Computed values

At the r2SCAN with HSE06 band edges level, Mn substituting for Ga in AgGa$_{3}$As$_{2}$Se$_{2}$ (P$\bar{4}$m2) (Wyck. 2f, x/a = 0.5, y/b = 0.5, z/c = 0.26) shows a (0/-) acceptor level above the valence band of 0.29 eV and a (0/-) acceptor level below the conduction band of 0.65 eV.